Calculated properties

When IrNi4 [I4/mmm] is calculated with GGA-PBEsol, the crystal density is 12.61 g/cm3, the average nearest-neighbor distance is 2.464 Å, the a-axis length is 2.573 Å, the lattice parameter c is 16.99 Å and the mean bond length between the Ir site and its 12 nearest neighbours is 2.561 Å. We ran r²SCAN on AuVF6 [R-3] and found that its crystal density is 5.495 g/cm3, its average nearest-neighbor distance is 1.877 Å, its a-axis length is 5.116 Å and its lattice parameter c is 14.48 Å. We ran r²SCAN on Nb2Al [I4/mmm] and found that its crystal density is 6.760 g/cm3, its average nearest-neighbor distance is 2.844 Å, its a-axis length is 3.449 Å, its lattice parameter c is 8.790 Å and its mean bond length between the Al site and its 10 nearest neighbours is 2.862 Å. In experiments on Nb2Al (P42/mnm), the density is 6.87 g/cm³. We ran HSE on BiGa2AlN4 [Aem2] and found that its crystal density is 6.874 g/cm3, its average nearest-neighbor distance is 1.992 Å, its a-axis length is 6.719 Å, its cell length b is 6.708 Å and its lattice parameter c is 9.248 Å.